Computed values

## Si (elemental silicon), Cd_Si, charge -1, spin 1/2, about Cs symmetry, nucleus: Si with 4 Si at 2.36 Å, 3.72 Å from the atom with the most spin, mean of 2 alike
DD-PBE0 on HSE06 geometries results
remark: sensitive to the k-mesh; the isotropic part lacks core polarization
A_iso(²⁹Si): -19.2 MHz
²⁹Si dipolar hyperfine coupling T (A∥ = a_iso + 2T): -4.66 MHz